Simulation summary

A free-standing 1.76 nm thick (001) film of TaAs (space group I41md) (12 atomic layers, unlike faces with the top one Ta-terminated, 300 K, current along the less conductive in-plane <100> axis) was studied in r2SCAN (remark: not checked against measurements; magnetic here, unlike the bulk, perhaps spuriously), where its ballistic conductance per width equals 5.29 G₀/nm, its ballistic conductance per cross-sectional area equals 0.233 ×10¹⁵ S/m², its ratio to the bulk's ballistic conductance per area equals 5.71, its ratio to the bulk's conductivity (at the same constant relaxation time) equals 3.89 and its share of the ballistic conductance in the majority spin channel equals 46 %. Within a mean-field microkinetic model on r2SCAN+rVV10//rev-vdW-DF2 (worse than guessing on published processes), thermal ALD of RuAl on Al-terminated RuAl(100) from RuH2(PF3)4, then Al(CH3)3 (doses: 10 Pa for 2 s then 100 Pa for 10 s, with 5 s purges) (remark: this model missed its lab check; growth from the precursor alone may be false; the cycles deposit an excess of the co-reactant's metal, with solid AlP favoured; the co-reactant alone keeps depositing its own metal; the precursor alone deposits more if its residues can form a compound) is found to have a net Al growth per cycle (400 °C) of 61 atoms/nm² and a net Ru growth per cycle (400 °C) of 0.030 atoms/nm².